[r²SCAN] CuAu-I ordered GaInAs2: r2SCAN high-frequency relative permittivity = 13.01